Calculated properties

formula  symmetry  case  method  remark  result
ZnBe2S3  Imm2, #44  temperature: 300, bands: hse06, carriers: holes, doping: 19  AMSET (r2SCAN's bands fitted to HSE06's, with spin-orbit coupling)  -  AMSET thermopower at room temperature for 10¹⁹ cm⁻³ hole doping 282 uV/K; maximum p-type power factor at room temperature from AMSET 8.6 μW/(cm K²); ZT_max (p-type, T = 300 K, κ_ph assumed) 0.22
Li2In2SiSe4  Ibam, #72  -  r2SCAN+rVV10  -  crystallographic density D_x 4.37 g/cc; energy relative to competing phases 152 meV/atom; E_coh 3.45 eV/atom
AsTeI  P21/m, #11  -  r2SCAN+D4  -  formation energy from the elements -0.12 eV/atom
Rb2MnVBr6  P21/c, #14  -  r2SCAN+U+rVV10  -  conduction-band density of states effective mass 1.09 mₑ; minimum energy separation to the next conduction band for states near the CBM 0.00 eV; electron effective mass in the lightest direction 0.81 mₑ; m*_e along the heaviest axis 0.89 mₑ; energy separation to the next conduction band at the CBM 0.00 eV; hole density-of-states effective mass 4.94 mₑ
LiBaVO4  I-4, #82  -  r2SCAN meta-GGA  without LO-TO splitting  maximum zone-center phonon frequency (no LO-TO splitting) 855 1/cm
Zr2InC MAX phase  -  -  r2SCAN meta-GGA  -  mean absorption cross section per unit volume of a small sphere in water at wavelengths from 700 to 1350 nm 5.4 μm² per μm³; mean absorption cross section per unit volume of a small sphere in water at wavelengths from 400 to 700 nm 15.4 μm² per μm³
CuPO2F2  Cmcm, #63  -  r2SCAN+rVV10  -  calculated smallest valence-to-conduction band separation at the same k-point 2.41 eV
LiLaTa2O7  I-4m2, #119  -  r2SCAN meta-GGA  -  maximum thickness-mode coupling k_t² for longitudinal bulk acoustic waves 0.1 %; piezoelectric charge coefficient d_33 along the direction of its maximum 2.0 pC/N; piezoelectric coefficient e_33 along the direction of its maximum 0.17 C/m²; maximum e31,f 0.21 C/m²; g_33,max 6.9 mV m/N; largest ratio of the squared effective piezoelectric coefficient e31,f to the absolute permittivity 0.2 GPa